DFT results

compound	symmetry	system	measured	theory	result
Eu2CN2Cl2	No. 12	(100) face, 9.4 Å film	-	HSE12	ionization energy 3.47 eV
Sc6PAs5	No. 12	(010) face, 11.4 Å film	-	DFT (r2SCAN)	density of electronic states g(E) within roughly 0.2 eV on either side of the Fermi level 0.198 states/eV per atom
Al2Sr3O6	No. 139	S_{O} (next to 2 Al), 1 in 24	-	r²SCAN+D3(BJ)-ATM	ΔE_sub 4.69 eV
Nb3MoRu	C2/c	V substituting for Mo, 1 in 6	-	DFT (r2SCAN)	ΔE_sub 0.17 eV
stibnite Sb2S3	-	Ge_{Sb} (3-fold site), 1 in 16	undoped Sb2S3 (Pnma): band gap 1.63 eV (300 K, direct)	BEEF-vdW	calculated widest gap in the density of states around EF 0.857 eV; calculated HOMO-LUMO gap 0.289 eV
Al3PtTa2	No. 194	(10-10) face, 8.9 Å film	-	DFT (r2SCAN)	density of electronic states g(E) within roughly 0.2 eV on either side of the Fermi level 0.591 states/eV per atom
ScLuLa2O6	No. 156	-	-	r²SCAN+rVV10	ΔEf -3.70 eV atom⁻¹
MgBaSi	No. 62	neutral V_{Si}, 24-atom cell	-	DFT (PBEsol)	calculated HOMO-LUMO gap 0.000 eV